1. In-on-Hf substitutional defect near the amorphous HfO₂/amorphous InGaZn₄O₇ heterointerface, within a-HfO₂, 0.6 Å beyond interface 2, first shell of 7 O: HISS (remark: one site in one model; a metastable level in HSE06; not converged with the cell's size; the same calculation in HSE06 missed its lab check) Fermi level above the amorphous InGaZn₄O₇ VBM at which charge states 0 and -1 have equal formation energy 1.33 eV
2. the gas-phase protolysis Pt(MeCp)(CH3)3 + CH3CH2OH → Pt(CH3CH2O)(CH3)3 + MeCpH, MeCpH: 1-methylcyclopentadiene: ωB97M-V//ωB97X-D3(BJ) (remark: this method missed its lab check on transition metals' reaction enthalpies) ΔH_rxn at 298 K 150.4 kJ/mol, ΔG_rxn (100 °C, 1 bar) 140.3 kJ/mol, ΔG_rxn (200 °C, 1 bar) 137.8 kJ/mol, ΔG_rxn (300 °C, 1 bar) 135.2 kJ/mol, ΔG_rxn (400 °C, 1 bar) 132.7 kJ/mol
3. Cu(vtms) adsorbed on Al/Cu-terminated η2-CuAl(001) (axes b < c < a), vtms: vinyltrimethylsilane, SiC5H12: rev-vdW-DF2 closest Cu(ads)–Al(surf) contact 2.40 Å, shortest bond between an Cu atom of the adsorbate and an Cu atom of the surface 2.49 Å, closest C(ads)–Al(surf) contact 2.19 Å, longest copper-carbon bond length in the adsorbate 2.21 Å, carbon–carbon bond length in the adsorbate 1.53 Å, longest carbon-silicon bond length in the adsorbate 1.89 Å
4. bare Si₀.₅Ge₀.₅(100) in the p(2×2) buckled-dimer reconstruction, F atom (bonded to C; one of 6 alike) of intact adsorbed hexafluorobutadiene, surface coverage 0.82 nm⁻²: HSE06 ΔSCF on r²SCAN+rVV10 geometries (remark: not checked against measurements; one random arrangement of the alloy) F 1s core-electron binding-energy shift relative to molecular C₄F₆ in the gas phase, F bound to C, mean over 6 atoms -3.23 eV
5. O₂* → 2O* step on Rh(111) precovered with N,N'-dimethylacetamidinate (Me-amd) at 2.5 per nm², 1.57 nm² cell, Me-amd: N,N'-dimethylacetamidinate: harmonic transition-state theory on RPBE//rev-vdW-DF2 (remark: any barrier to entering the layer is left out) log10 γ (reaction probability per gas-phase collision with the surface, no blocking by the layer, 300 °C) 0.0
6. Ru(C6H6)(chd) adsorbed on Al-terminated RuAl(100) precovered with 6.2 CH3 per nm², 1.61 nm² cell, chd: 1,3-cyclohexadiene: rev-vdW-DF2 (remark: this method missed its lab check on clean surfaces) adsorption energy (negative values indicate binding) -0.78 eV, coverage-induced change in adsorption energy from the clean surface (positive if weaker) -0.14 eV
7. a-GeSe₂, reaction Ge-Se + HBr → Ge-Br + H-Se of one molecule with one Ge-Se bond, one bond selected for low ETS, r = 2.39 Å, CN(attacked Ge) = 4 Se, CN(leaving Se) = 2 Ge, θ(Ge–Se–Ge) = 103°: transition-state theory on r²SCAN+rVV10 (remark: not checked against measurements; a learned potential made the glass; the highest of 3 saddles; a higher saddle may lie on the way; no tunnelling or back reaction) log10 of the pre-exponential factor in s⁻¹ at 25 °C, including the zero-point contribution 12.9, log₁₀ of the elementary-step rate constant in s⁻¹ once the molecule has reached the bond, at 400 °C 8.9, log10 of the pre-exponential factor in s⁻¹ at 400 °C, including the zero-point contribution 12.8, log₁₀ of the elementary-step rate constant in s⁻¹ once the molecule has reached the bond, at 900 °C 10.6, log10 of the pre-exponential factor in s⁻¹ at 900 °C, including the zero-point contribution 12.8
8. α-cristobalite SiO2(101) with 4.9 single silanols per nm², band of the bend of OH bonded to Hf and Zn (mixed with the torsion of OH bonded to Hf; one mode per cell) at the reacting site after the step Hf-O-H* + ZnEt2 → Hf-O-ZnEt* + C2H6 (earlier: HfCl4 binds at O-H and loses Cl as HCl, then H2O replaces the grafted group's Cl with OH, releasing HCl (three times)), 1.6 nm² cell: r²SCAN+rVV10 (remark: the product may have lower forms; less sure, as it couples to atoms that were held) relative contribution of the named vibration to the band 62 %
9. Pca2_1 HfO₂ (100) slab in vacuum (6 cation layers), polar axis [001], no adsorbates: r²SCAN on r²SCAN+rVV10 geometries (remark: not checked against measurements; it may have no barrier to the lower form; only metastable) γ_surf (mean of both faces) 1.70 J/m^2, excess energy over the monoclinic bulk crystal (space group P21/c) 508.9 meV per cation, magnitude of the vacuum potential step across the slab 0.00 eV
10. the gas-phase ligand exchange Pt(CH3)2(cod) + Al(CH3)2Cl → Pt(CH3)(cod)Cl + Al(CH3)3, cod: 1,5-cyclooctadiene: PBE0-D3(BJ)//ωB97X-D3(BJ) (remark: not checked against measurements; the saddle lies below the separated products; part of the path wasn't followed, so the barrier may be higher) enthalpy barrier at 298 K for the singlet channel relative to the free reactants -2.4 kJ/mol
11. heterostructure of monolayer SnS₂ on polar monolayer CuGaP₂Se₆, √3×√3 on 1×1 cells, rotated by 30°, the polar layer strained to fit: r²SCAN+rVV10 (remark: not checked against measurements) ε_biax(CuGaP₂Se₆ layer) 0.22 %, size of the electrostatic potential jump across an isolated CuGaP₂Se₆ layer strained to this lattice 0.359 V, ε_biax(SnS₂ layer) 0.00 %
12. BaF2 (Fm-3m), fluorite-type structure, in shear on (001) along [100], other stresses relaxed: HSE06 on r²SCAN geometries (remark: past the first instability in r2SCAN; on a coarse k-mesh that may miss the band edges) Eg at σ_max(r2SCAN) 8.07 eV